Computed values

[HSE06//r2SCAN+rVV10] hydroxylated (0001) surface of α-Al2O3 (15.3 bridging OH per nm²) after OH-to-Br exchange of 10.2 per nm², removal of one surface atom as AlBr3(g), 1.37 nm² cell (remark: not checked against measurements; a rebuilt layer, which a real surface needn't reach; an upper bound): ΔE_rem (minimum over sites found, any ligands supplied by the surface) = 0.51 eV
[HSE06 on r2SCAN geometries] amorphous InZnO_x (In/Zn = 1/5), Zn atom (bonded to 4 O at 1.91 to 2.10 Å), defect-free, quenched sample 6 (remark: such values missed their lab check; a learned potential made the glass): C_Q (e²qQ/h) of ⁶⁷Zn = 24.3 MHz
[RPBE] tungstenite (tungsten(IV) sulfide) (P6_3/mmc, no. 194), S vacancy adjacent to a C substitutional on S (V_{S}–C_{S}), 2H polytype, at the measured lattice, charge 0, C3v symmetry, local vibrational mode: the 2nd highest of 2: harmonic wavenumber ν̃ = 564 cm-1
[transition-state theory on RPBE//r2SCAN+rVV10] Si0.5Ge0.5(100)-(2×1):F (one F per dimer atom), etch step (*Ge)(*Si)GeF2 + HF(g) → (*Si)GeF3 + *GeH (HF breaking the Ge-Ge back bond; once the site has reacted with 1 F2), at the Ge that starts bonded to F at 1.72, F at 1.78, Si at 2.40 and Ge at 2.43 Å, whose 2.43 Å bond breaks, 1.22 nm² cell (remark: r2SCAN+rVV10 missed its lab check on barriers; one random arrangement of the alloy): base-10 logarithm of the reaction rate in s⁻¹ per unoccupied site, starting from the gaseous reactant at 1 Torr and 25 °C = -26.8, base-10 logarithm of the reaction rate in s⁻¹ per unoccupied site, starting from the gaseous reactant at 1 Torr and 250 °C = -14.2, base-10 logarithm of the reaction rate in s⁻¹ per unoccupied site, starting from the gaseous reactant at 1 Torr and 600 °C = -7.3
[ωB97X-D3(BJ)] TS of the protolysis IrCl(CO)3(g) + HI(g) → IrI(CO)3(g) + HCl(g), singlet path: unsigned imaginary frequency νi = 382 cm-1, Hirshfeld partial charge summed over the first reactant's atoms = 0.12 e
[LAK on r2SCAN geometries] amorphous Ga2O3, O atom (bonded to 3 Ga; 3.68 Å from the defect) at interstitial H (charge -1; as H on metal; nearest metals Ga at 1.6 Å, Ga at 2.5 Å, Ga at 3.0 Å, Ga at 3.2 Å and Ga at 3.3 Å) (remark: such values missed their lab check; a learned potential made the glass; usually not the lowest form at this charge; includes a lasting rearrangement of the glass): ¹⁷O QCC (C_Q) = 3.80 MHz
[HSE] YAG (Y3Al5O12) (Ia-3d), Cr on Y's site (remark: this method missed its lab check on levels): ZPL for capture of a valence-band hole (initial charge state -1) = 3.84 eV, relaxation energy E_rel (hole capture, initial charge -1) = 1.64 eV, mean phonon energy ħω for hole capture at q = -1 = 50 meV, lower bound on the HR factor for hole capture at charge -1 = 32.5, ΔEb (classical, nonradiative hole capture, q = -1) = 0.74 eV, luminescence band maximum for radiative capture of a hole by the defect with charge -1 = 2.20 eV
[r2SCAN ΔSCF] amorphous InZnO_x (In/Zn = 1/3), Zn atom (with a share of the trapped electrons; neighbours O at 1.97, 2.00 and 2.09 Å; nearest metal Zn at 2.57 Å; 1.78 Å from the defect) at an O vacancy (charge 0; the missing O was bonded to 1 In and 3 Zn; nearest metals Zn at 1.6 Å, Zn at 1.8 Å, Zn at 1.8 Å, In at 2.6 Å and Zn at 3.1 Å) (remark: not checked against measurements; a learned potential made the glass): Zn 2p XPS binding energy shift vs. the mean over Zn atoms in the defect-free film = -0.24 eV
[r²SCAN] amorphous In-Ga-Zn oxide (In:Ga:Zn = 1:4:1), Ga atom (bonded to 5 O; to 4 O without the defect; 2.54 Å from the defect) (the higher in shift of 2 such) at interstitial H (charge -1; as a hydroxyl; nearest metals Ga at 2.4 Å, Zn at 2.4 Å, Ga at 2.5 Å, Ga at 2.5 Å and In at 2.8 Å) (remark: not checked against measurements; a learned potential made the glass; metals trap two of the electrons, and in HSE06 such forms are almost never as stable as charge +1; without the cell's charged background, about 0.2 eV higher per unit of positive charge; with the core hole its sign may differ): Ga 1s binding energy shift without final-state effects, relative to the Ga average in the defect-free film = -0.12 eV, initial-state ΔBE(Ga 1s) vs. the same atom without the defect = 0.03 eV
[HSE06 ΔSCF on r2SCAN geometries] amorphous GaZnO_x (Ga/Zn = 5/1), Zn atom (neighbours O at 1.95, 1.95 and 1.97 Å; H at 1.61 Å; nearest metal Ga at 2.89 Å; 1.61 Å from the defect) at interstitial H (charge -1; as H on metal; nearest metals Zn at 1.6 Å, Ga at 1.7 Å, Ga at 3.0 Å, Ga at 3.1 Å and Ga at 3.6 Å) (remark: not checked against measurements; a learned potential made the glass; usually not the lowest form at this charge; without the cell's charged background, about 0.2 eV higher per unit of positive charge): Zn 2p XPS binding energy shift vs. the mean over Zn atoms in the defect-free film = -0.30 eV
[r²SCAN] TiB2 (P6/mmm), dissolved Li, rich limits set by the pure elements or spontaneous vacancies, ignoring other compounds (remark: not checked against measurements; may not be converged with the cell's size; this route is in doubt): Ti-rich equilibrium activation enthalpy of interstitial diffusion, with its most stable site as the zero of energy = 3.68 eV, B-rich equilibrium activation enthalpy of interstitial diffusion, with its most stable site as the zero of energy = 7.05 eV
[DFT-LDA] layered hexagonal AlN alloyed with Mg and Ti (16.7% and 16.7% of the cation sublattice, respectively), flat layers imposed, clamped to the wurtzite phase's (0001) plane at 0% biaxial strain, one quasi-random Al32Mg8Ti8N48 cell (remark: the same calculation in HSE06 missed its lab check): theoretical energy gap (counting any defect levels) = 0.33 eV
[rev-vdW-DF2 on r2SCAN+rVV10 geometries] a-Nb2O5, reaction Nb-O + CH3OH → Nb-OCH3 + H-O of one molecule with one Nb-O bond, at one 1.8 Å bond picked for a low product, with the attacked Nb bonded to 5 O, and the leaving O to 2 Nb at an angle of 142° to the bond (remark: not checked against measurements; a learned potential made the glass; other bonds change too; the search is unsure in glasses with a metal): energy of the pre-reaction complex relative to the gas-phase molecule and the bare glass = -0.41 eV
[PBE0-D3(BJ) on r2SCAN+rVV10 geometries] a-As2Se3, reaction As-Se + NH3 → As-NH2 + H-Se of one molecule with one As-Se bond, at one 2.46 Å bond picked for a low transition state, with the attacked As bonded to 3 Se, and the leaving Se to 2 As at an angle of 91° to the bond (remark: barely checked against measurements; a learned potential made the glass; probably about 0.2 eV too low, to judge by coupled cluster on molecules): reaction barrier measured from the free molecule and the empty glass = 0.61 eV, Ea (from the molecule's lowest state next to the bond) = 0.97 eV
[HSE] monoclinic zirconium(IV) oxide (P2_1/c, no. 14), Sr substitutional on Zr adjacent to a Si substitutional on Zr (Sr_{Zr}–Si_{Zr}), charge -1, spin 1/2, about C1 symmetry, nucleus: Zr with 7 O at 2.03 to 2.24 Å, 2.21 Å from the atom with the most spin (remark: this charge is never the stable one; the isotropic part lacks core polarization): Zr-91 spin-dipolar hyperfine constant A_dip (A∥ = A_iso + 2A_dip) = 0.48 MHz
[harmonic transition-state theory on RPBE//rev-vdW-DF2] reaction AlH3(N(CH3)3)* → AlH3* + N(CH3)3* on Al-terminated RuAl(100) precovered with 22.3 Ru per nm², 1.07 nm² cell (remark: a bond is so stretched that an adsorbate may be little more than its pieces; the program warned about an electronic state; a pose with a barely broken bond is lower; an adsorbed state may be short-lived; it may split as it lands; the layer has a lower arrangement that the search missed; the layer is metastable; may be too fast, as any rise to the separated fragments isn't counted): 200 °C forward rate constant, log10(k/s⁻¹) = -5.3, 300 °C forward rate constant, log10(k/s⁻¹) = -2.1, 400 °C forward rate constant, log10(k/s⁻¹) = 0.2
[HSE] GeO2/Ge(001) interface, Ge atom (bonded to 2 O at 1.76 to 1.98 Å and 2 Ge at 2.42 to 2.45 Å; 2.4 Å from the defect's centre; 1.0 Å into the Ge from the interface) at interstitial H (charge +1; 1.0 Å into the amorphous GeO2 from the interface) in a stack (remark: one small model of the interface): ground-state Ge partial charge from intrinsic atomic orbitals = 0.83 e
[ωB97X-D3(BJ)] homogeneous gas-phase protolytic reaction between MoF6 and PH3 producing Mo(PH2)F5 and HF: R_Mo–F (reacting bond in reactant 1) = 1.82 Å, Mayer bond index for the Mo-F bond that reacts in the first reactant = 0.97, Mo Hirshfeld charge (first reactant) = 1.15 e, length of the reacting H–P bond in the second reactant = 1.42 Å, Mayer bond index for the H-P bond that reacts in the second reactant = 0.98
[r²SCAN] amorphous In-Ga-Zn oxide (In:Ga:Zn = 1:3:2), In atom (bonded to 5 O; 3.84 Å from the defect) at interstitial H (charge -1; as a hydroxyl; nearest metals Zn at 2.7 Å, Ga at 2.7 Å, Ga at 2.9 Å, In at 2.9 Å and Ga at 3.2 Å) (remark: not checked against measurements; a learned potential made the glass; metals trap two of the electrons, and in HSE06 such forms are almost never as stable as charge +1; without the cell's charged background, about 0.2 eV higher per unit of positive charge; with the core hole its sign may differ): In 1s binding energy shift without final-state effects, relative to the In average in the defect-free film = 0.24 eV, initial-state ΔBE(In 1s) vs. the same atom without the defect = 0.01 eV
[r2SCAN+rVV10] a parallel bilayer of GaS in AbbA AbbA stacking, at -2% biaxial strain, sites lettered from the bottom, anions in capitals (remark: not checked against measurements): relative stacking energy (AbbA BccB set to zero) = 57.92 meV per unit cell, interlayer separation measured between the facing planes of atoms = 3.808 Å
[HSE] ordered Mg0.5Zn0.5Se (P-4m2, no. 115), interstitial Ar atom (Ar_{i}), an ordered alloy (remark: the carriers may be the host's own; a lower state may be missing; this method missed its lab check): maximum stable charge state = 2 e, q_min (lowest stable charge state) = 0.00 e
[rev-vdW-DF2//r2SCAN+rVV10] bare Ge(001)-2×1 surface, reaction S (adatom) + Ge (top layer) → S (top layer) + Ge (adatom) (an adatom's exchange into the top layer), 2.56 nm² cell (remark: not checked against measurements): activation energy = 0.93 eV, ΔE‡_rev (referenced to an intermediate) = 0.70 eV
[HSE] ZB indium monophosphide, In vacancy adjacent to a Se substitutional on P (V_{In}–Se_{P}), in its lowest form at each charge: (-1/-2) charge transition level above the VBM at -1.5% hydrostatic volume change = 0.667 eV, (-1/-2) charge transition level above the VBM at +1.5% hydrostatic volume change = 0.736 eV, thermodynamic transition level -1/-2 above the valence band edge for -2% biaxial strain on (001), in the most stable defect orientation = 0.612 eV, thermodynamic transition level -1/-2 above the valence band edge for +2% biaxial strain on (001), in the most stable defect orientation = 0.635 eV, (-1/-2) charge transition level above the VBM at -1% strain under uniaxial stress along [110], most favorable defect orientation = 0.658 eV, (-1/-2) charge transition level above the VBM at +1% strain under uniaxial stress along [110], most favorable defect orientation = 0.692 eV
[HSE06 on r2SCAN geometries] amorphous InZnO_x (In/Zn = 1/2), O atom (bonded to 4 Zn; 3.45 Å from the defect) at an O vacancy (charge +2; the missing O was bonded to 1 In and 3 Zn; nearest metals Zn at 1.6 Å, Zn at 2.2 Å, Zn at 2.2 Å, In at 3.2 Å and In at 3.3 Å) (remark: such values missed their lab check; a learned potential made the glass; includes a lasting rearrangement of the glass): ¹⁷O QCC (C_Q) = -1.79 MHz
[DD-PBE0] H interstitial in 1:1:1 (In:Ga:Mg) amorphous In-Ga-Mg oxide (remark: a learned potential made the glass; not checked against measurements): standard deviation σ over samples of the transition energy level ε(+1/-1), based on the energetically preferred site of each charge state, with q = -1 limited to hydride geometries = 0.14 eV, std. dev. over samples of the +1/-1 transition energy level, most stable site for each charge = 0.19 eV
[r2SCAN+rVV10] bare Ru(0001), band of the antisymmetric C-H stretch of CH3 bonded to C (6 modes per cell) at the reacting site after the step Cu(acac)2 → Cu(acac)* + acac*, 1.0 nm² cell (remark: the product may have lower forms): average bond length for the stretching mode = 1.093 Å, longitudinal Cartesian force constant between the bonded atoms = 30.1 eV/Å²
[TASK on r2SCAN geometries] anatase TiO2:H (I41/amd) with H_O on 0.781% of O sites, 4.6×10²⁰ cm⁻³, periodic array of neutral dopants, at the undoped r2SCAN lattice, no spin-orbit coupling (remark: not checked against measurements): penetration of the Fermi level into the conduction band = 0.193 eV
[B3LYP-D4/C-PCM] second intermediate along the pathway by which H3PO4 breaks the Ge–O bond of Ge(OH)3-OGe(OH)3 (a cluster representing GeO2) in water, 2 further explicit waters, etchant at 1 mol/L, associative path; at this point: adduct: internuclear distance of the scissile Ge–O bond to the leaving group = 2.094 Å
[LAK on r2SCAN geometries] a-In–Ga–Zn–O with cation ratio In:Ga:Zn = 5:1:3, O atom (bonded to 2 In and 1 Ga; 2.25 Å from the defect) at an O vacancy holding two H (charge +2; as one H on metal and a hydroxyl; the missing O was bonded to 2 In, 1 Ga and 1 Zn; nearest metals In at 2.2 Å, Zn at 2.2 Å, In at 2.3 Å, Ga at 2.3 Å and In at 3.4 Å) (remark: such values missed their lab check; a learned potential made the glass): ¹⁷O QCC (C_Q) = 4.54 MHz
[RPBE on r2SCAN geometries] NbB2 (niobium diboride) (P6/mmm, no. 191), interstitial Zn atom (Zn_{i}) (remark: not checked against measurements; it pushes an atom of B off its site): solution energy of Zn relative to bulk Zn = 7.39 eV
[PBEsol on HSE06 geometries] wurtzite aluminium nitride, Al vacancy adjacent to a Hf substitutional on Al (V_{Al}–Hf_{Al}), charge 0, spin 1, about Cs symmetry, nucleus: Al with 4 N at 1.87 to 1.89 Å, 1.87 Å from the atom with the most spin, mean of 2 alike, the lower in isotropic coupling's size of 2 such: atomic spin population (Voronoi partitioning) = 0.002 electrons
[r2SCAN+rVV10//rev-vdW-DF2] Al(CH3)3 adsorbed on the Mo(110) surface precovered with 10.7 × 10^14 O atoms/cm², 1.12 nm² cell (remark: the same calculation in rev-vdW-DF2 missed its lab check on clean surfaces; an adsorbed state may be short-lived; it may split as it lands; the layer has a lower arrangement that the search missed): energy of adsorption (negative = exothermic) = -1.92 eV